Formula & Case & Functional & Remark & Result \\
\hline
cyclo[CCHCHCHCH]* + O* → cyclo[CCCHCHCH]* + OH* on Mo(110) & - & harmonic transition-state theory on optB88-vdW//rev-vdW-DF2 & the same calculation in rev-vdW-DF2 missed its lab check on barriers & log10 of the forward rate constant in site⁻¹ s⁻¹ at 200 °C and unit coverages 0.7; log10 of the forward rate constant in site⁻¹ s⁻¹ at 300 °C and unit coverages 2.9; log10 of the forward rate constant in site⁻¹ s⁻¹ at 400 °C and unit coverages 4.4; log10 of the reverse rate constant in s⁻¹ at 300 °C, per site at unit coverages 8.2 \\
reaction dmbd* + O* → CH3C(CH)C(CH2)CH3* + OH* on Ru(0001) & dmbd: 2,3-dimethylbutadiene & harmonic transition-state theory on optB88-vdW//rev-vdW-DF2 & the same calculation in rev-vdW-DF2 missed its lab check on barriers & log10 of the forward rate constant in site⁻¹ s⁻¹ at 200 °C and unit coverages 0.0; log10 of the forward rate constant in site⁻¹ s⁻¹ at 300 °C and unit coverages 2.3; log10 of the forward rate constant in site⁻¹ s⁻¹ at 400 °C and unit coverages 4.0; log10 of the reverse rate constant in s⁻¹ at 300 °C, per site at unit coverages 4.5 \\
the reaction N2O* → N2* + O* on Rh(111) & - & harmonic transition-state theory on r2SCAN+rVV10//rev-vdW-DF2 & the same calculation in rev-vdW-DF2 missed its lab check on barriers; the slab's lower magnetic state isn't used & log10 of the forward rate constant in s⁻¹ at 200 °C 11.3; log10 of the forward rate constant in s⁻¹ at 300 °C 11.8; log10 of the forward rate constant in s⁻¹ at 400 °C 12.1; log10 of the reverse rate constant in s⁻¹ at 300 °C, per site at unit coverages -12.6; log10 of the reactive sticking coefficient at 300 °C 0.0 \\